First-principles data

Calculations on the (100) surface of gamma-triphosphorus pentanitride (space group Imm2) (5.2 Å film) with WC yield a CBM depth below vacuum of 4.5 eV.
With DFT (PBEsol), we obtain for the (11-20) surface of ordered Cd0.5Zn0.5Se (space group P3m1) (4.2 Å film) a CBM depth below vacuum of 3.7 eV.
With HSE03, we obtain for the (010) surface of NbVO5 (space group Cm) (7.4 Å film) a CBM depth below vacuum of 4.8 eV.
With PBE+D3(BJ), we obtain for an isolated sheet of yttrium(III) selenide (space group R-3m) (2 layers) a CBM depth below vacuum of 4.7 eV.
Calculations on the (010) surface of ordered LiCl0.75Br0.25 (space group C2/m) (3.6 Å film) with DFT (PBEsol) yield a CBM depth below vacuum of 1.8 eV.
Calculations on the (11-20) surface of IGZO (space group R3m) (8.4 Å film) with DFT (PBE) yield a CBM depth below vacuum of 4.7 eV.
In experiments on ZnS (zincblende, F-43m), the electron affinity is 3.9 eV. With HSE06@PBE, we obtain for the (10-10) surface of 6H-ZnS (space group P63mc) (4.4 Å film) a CBM depth below vacuum of 4.0 eV.
Calculations on the (110) surface of Si2N2O (space group Cmc21) (9.4 Å film) with HSE06@PBE yield a CBM depth below vacuum of 2.6 eV.